Calculated properties

compound  space group  system  method  remark  result
the aqueous equilibrium [Au(C2H8NO)(OH)(H2O)2]³⁺ ⇌ [Au(C2H6NO)(H2O)2]²⁺ + H2O + H⁺  -  ligand, in any protonation state: ethanolamine  DLPNO-CCSD(T)/CBS//B3LYP-D4 plus ωB97M-V/SMD solvation with no outer waters and a literature proton hydration energy  the same calculation in ωB97M-V/SMD missed its lab check; the method's mean absolute error on like measurements is 4.4 log units; a structure keeps a stray imaginary mode  pKa at 25 °C -16.3
beta-gallium sesquioxide  -  Zn-Hf pair (Zn_Ga–Hf_Ga), charge 0, on the Ga site with 6 O at 1.94 to 2.07 Å, atom: Zn with 6 O at 1.99 to 2.29 Å, part of the defect  r²SCAN ΔSCF  such values missed their lab check, which had only other elements  core-level Zn 2p binding-energy shift (relative to Zn on Ga's site at charge -1) 0.58 eV; initial-state part of the Zn 2p shift (relative to Zn on Ga's site at charge -1) 0.61 eV; final-state (screening) part of the Zn 2p shift (relative to Zn on Ga's site at charge -1) -0.03 eV
amorphous indium-zinc oxide (1:2 In:Zn)  -  O atom (bonded to 2 In and 2 Zn; 3.59 Å from the defect) at an O vacancy (charge +2; the missing O was bonded to 3 Zn; nearest metals Zn at 2.1 Å, Zn at 2.2 Å, Zn at 2.8 Å, Zn at 2.8 Å and Zn at 3.2 Å)  r2SCAN  not checked against measurements; a learned potential made the glass; without the cell's charged background, about 0.2 eV higher per unit of positive charge; with the core hole its sign may differ  initial-state O 1s binding-energy shift (relative to its element's mean in the defect-free film) 0.46 eV; initial-state O 1s binding-energy shift (relative to the same atom without the defect) 0.12 eV
Ge(111), with one H on each top Ge atom  -  etch step (*Ge)GeF3 + F2(g) → *GeF + GeF4(g) (F2 breaking the last Ge-Ge back bond; once the site has reacted with 2 HF), 1.25 nm² cell  HSE06-D3(BJ)//r²SCAN+rVV10  its k-points omit Γ, so the gap may be too wide  calculated gap of the thin slab with its surface states (before the step) 1.85 eV; highest occupied level of the slab (before the step, relative to vacuum) -5.63 eV; lowest unoccupied level of the slab (before the step, relative to vacuum) -3.78 eV
monoclinic hafnium(IV) oxide  -  Sn-Sc pair (Sn_Hf–Sc_Hf), charge 0, spin 1/2, about C1 symmetry, nucleus: O with 3 Hf at 2.04 to 2.19 Å, 2.69 Å from the atom with the most spin  PBEsol on HSE06 geometries  -  isotropic ¹⁷O hyperfine coupling a -7.17 MHz; axial ¹⁷O hyperfine coupling b (A∥ = a + 2b) -12.7 MHz; net spin on the atom (in its Voronoi cell) 0.081 electrons
amorphous indium-gallium oxide (1:5 In:Ga)  -  O atom (bonded to 1 In and 3 Ga; 3.86 Å from the defect) at an O vacancy holding two H (charge +2; as one H on metal and a hydroxyl; the missing O was bonded to 3 Ga; nearest metals Ga at 1.8 Å, Ga at 2.1 Å, Ga at 2.1 Å, Ga at 3.1 Å and Ga at 3.6 Å)  r2SCAN  such values missed their lab check; a learned potential made the glass  quadrupole coupling C_Q of ¹⁷O 1.74 MHz; field-gradient asymmetry η 0.56
a shorted capacitor of polar (Pca21) Hf0.5Zr0.5O2 (001) between Mo(110) electrodes  -  8 cation planes thick, ordered alloy, bcc Mo strained to fit the film, abrupt single-domain model, polarization counted from cubic fluorite, with Mo in place of all the outermost cations and 1 O added for each outermost cation at its top interface, polarized away from the top interface  TASK on r²SCAN+rVV10 geometries  the same calculation in HSE06 missed its lab check; sensitive to spin; the film became distorted at an interface  electron barrier (interface that the polarization points away from) 3.20 eV; electron barrier (interface that the polarization points toward) 1.73 eV; hole barrier (interface that the polarization points away from) 2.16 eV; hole barrier (interface that the polarization points toward) 3.62 eV
H-decorated B_Si near the interface of SiO₂ on Si(001), interface model 3  -  3.5 Å from interface 1 on the Si side  TASK  one site in one model; shallow levels aren't counted  stable charge with the Fermi level at the VBM of Si 0.00 e; stable charge with the Fermi level at the CBM of Si -1 e
sinoite (disilicon dinitride oxide)  -  C replacing N, M_tot = 1 μ_B at q = 0, M_tot = 0 μ_B at q = -1  HISS  such values missed their lab check  vertical emission energy if radiative (electron capture at charge 0) 3.13 eV; vertical photoionization energy (electron release from charge -1) 5.17 eV; vertical emission energy if radiative (hole capture at charge -1) 2.26 eV; vertical photoionization energy (hole release from charge 0) 4.30 eV
SiH₃Cl* on CsCl-structured RuSi(110), Ru/Si-terminated, precovered with 7.2 Cl nm⁻²  -  supercell area of 0.97 nm²  rev-vdW-DF2  the layer rearranges into a higher form than its reference, and a lower one may exist  shortest bond from adsorbate Si to surface Ru 2.46 Å; shortest bond from adsorbate H to surface Ru 1.67 Å; longest Si-H bond length within the adsorbate 1.72 Å; Si-Cl bond length within the adsorbate 2.07 Å
clean cobalt (0001) surface  -  ordered monolayer of the carboxylic acid C19H38O2 (R-COOH → RCOO* + ½ H2, R = octadecyl), 3.81 molecules/nm², 1 per cell  rev-vdW-DF2  this kind of calculation missed its lab check; such changes were mostly too negative  change in work function on coating -1.41 eV
zinc-blende gallium monoarsenide  -  vacancy-Sn pair (V_Ga–Sn_Ga), M_tot = 2 μ_B at q = 0, M_tot = 1 μ_B at q = -1  r2SCAN  depends on the cell's size; this method missed its lab check  transition level above valence band (0/-1) 0.19 eV; transition level below conduction band (0/-1) 0.77 eV
first intermediate in the cleavage of the Si–Ge bond of the SiGe cluster model Si(GeH₃)(OH)₂-GeH₃ by HF₂⁻ in water  -  1 further explicit water, etchant at 1 mol/L, associative path; at this point: adduct  B3LYP-D4/C-PCM  -  Si-Ge distance (bond to the leaving group) 2.403 Å; Si-F distance (new bond) 1.773 Å; angle between the new bond and the bond to the leaving group 88 degrees
Ga at the Σ3 (110) twist grain boundary in bcc Mo  -  substituting on the most open Mo site, one solute atom per 0.84 nm²  r2SCAN  this method missed its lab check  segregation energy from a substitutional site in bulk Mo (negative if bound) 0.07 eV
hafnium(IV) silicate  I4₁/amd  vacancy-Ti pair (V_O–Ti_Hf), charge +1, spin 1/2, about Cs symmetry, nucleus: Si with 4 O at 1.62 to 1.63 Å, 3.46 Å from the atom with the most spin  r²SCAN on HSE06 geometries  the isotropic part lacks core polarization  isotropic ²⁹Si hyperfine coupling a -6.64 MHz; axial ²⁹Si hyperfine coupling b (A∥ = a + 2b) -0.70 MHz
hydroxylated anatase TiO₂(001) surface (4.7 terminal OH/nm²)  -  surface Ti atom (bonded to 5 O, and to O of the adsorbate; 1.6 Å below the adsorbate-free surface's top heavy atom) beside intact adsorbed acetylacetone (enol), adsorption density 0.78 nm⁻²  r²SCAN on r²SCAN+rVV10 geometries  the real surface's full reconstruction is left out; less sure, as electrons probably drifted into a level that the hole pulls down  Bader charge of Ti (with the core hole, counting its charge) 2.13 e
bare GaN(10-10)  -  surface Ga atom (bonded to H and 3 N; 0.1 Å above the adsorbate-free surface's top heavy atom) beside reacted GeH4 (split into GeH3 (on N) and H (on Ga)), coverage 1.01 per nm²  r²SCAN ΔSCF on r²SCAN+rVV10 geometries  its lab check passed, but had no case like this; its calibration, in a metal, may not carry over; other products may be lower  core-level Ga 2p3/2 binding energy (from the vacuum level of the adsorbate-free surface, calibrated to one measured line) 1121.94 eV
zinc-blende InP  F-43m  N on P's site next to a vacancy of In, charge -3, atom: P with 3 In at 2.52 to 2.53 Å, 2.2 Å from the defect  r²SCAN ΔSCF  such values missed their lab check, which had only other elements; one k-point can split like atoms by about 0.3 eV  core-level P 2p binding-energy shift (relative to the perfect crystal) -1.20 eV; initial-state part of the P 2p shift (relative to the perfect crystal) -1.17 eV; final-state (screening) part of the P 2p shift (relative to the perfect crystal) -0.03 eV
the aqueous cleavage of the Hf-O bond of Hf(OH)F2-OHf(OH)3 (a cluster model of HfO2) by H2O2 (keeping its O-O bond)  -  3 further explicit waters, etchant at 1 mol/L, a path on which the metal first binds the new group  ωB97M-V/SMD//B3LYP-D4  this method missed its lab check; the change with temperature is unreliable; the metal has fewer neighbors than in many solids, so may react far more easily than its film; the metal may hold too few waters; ωB97M-V's barriers on metals are below measured ones; forms with a further bridge, which can be much lower, were left out  Gibbs energy barrier at 80 °C (largest rise from the reactants or any minimum reached first) 67.8 kJ/mol; log10 of the Eyring rate per bond in s⁻¹ (80 °C, 1 mol/L of etchant) 2.8
reaction Al(hfac)(CH3)* → Al(hfac)* + CH3* on Al/Cu-terminated η2-CuAl(001) (axes b < c < a)  -  hfac: hexafluoroacetylacetonate  rev-vdW-DF2  this method missed its lab check  activation barrier from the adsorbed reactant 1.26 eV
amorphous oxide with a metal composition of In:Ga:Zn = 2:1:1  -  O atom (bonded to 3 In and 1 Ga at 1.82 to 2.53 Å), defect-free, melt-quenched sample 8  r²SCAN with semicore states  such values missed their lab check; a learned potential made the glass  quadrupole coupling C_Q of ¹⁷O -4.43 MHz
gaseous Mo(NHSiH2NHSiH2N(CH3)2)(N(CH3)2)3  -  -  ωB97M-V//ωB97X-D3(BJ)  -  energy of the triplet relative to the singlet 27.3 kJ/mol
vanadium disilicide  P6₂22  O atoms randomly occupying interstitial sites, defect-to-lattice-site ratio 5.8:100, initial spin moments aligned parallel  PBEsol  the interstitials may not be on their most stable site; not fully relaxed  density 4.65 g/cm³; volume change from the perfect crystal with as many sites (uncertain by 0.5 points or more) 4.6 %
bare monoclinic WO3(001)  -  ordered monolayer of the carboxylic acid C8H8O2 (R-COOH → RCOO* + H*, R = benzyl, H* on a surface anion), 3.69 molecules per nm², 2 per cell  BEEF-vdW on rev-vdW-DF2 geometries  not checked against measurements; protons moved, so the layer isn't quite the equation's product  reaction energy per molecule (from the uncoated surface and the gas, negative if favourable) -1.16 eV